Task: estimate the DD-PBE0 on HSE06 geometries result for interstitial Ta in alpha-Al2O3 (space group R-3c) (charge -1, spin 1, about C1 symmetry, nucleus: Al with 6 O at 1.82 to 1.98 Å, 5.03 Å from the atom with the most spin) (remark: this charge is never the stable one; the ground state is unsure; the isotropic part lacks core polarization).
Answer: isotropic ²⁷Al hyperfine coupling a 9.28 MHz and axial ²⁷Al hyperfine coupling b (A∥ = a + 2b) 0.63 MHz

Q: What does PBEsol on HSE06 geometries give for O on N's site next to Ti on Al's site in wurtzite AlN (space group P63mc) (charge -1, spin 3/2, about C1 symmetry, nucleus: Al with 4 N at 1.87 to 1.90 Å, 5.3 Å from the atom with the most spin) (remark: the isotropic part lacks core polarization)?
A: The isotropic ²⁷Al hyperfine coupling a is 9.05 MHz and the axial ²⁷Al hyperfine coupling b (A∥ = a + 2b) is 0.47 MHz.

Task: estimate the PBEsol on HSE06 geometries result for the (Al_Si + P_Si) complex in HfSiO₄ (space group #141) (charge -1, spin 1/2, about C1 symmetry, nucleus: Al with 4 O at 1.72 to 1.73 Å, part of the defect, 3.75 Å from the atom with the most spin) (remark: this charge is never the stable one; the isotropic part lacks core polarization).
Answer: isotropic ²⁷Al hyperfine coupling a -0.16 MHz and axial ²⁷Al hyperfine coupling b (A∥ = a + 2b) 0.23 MHz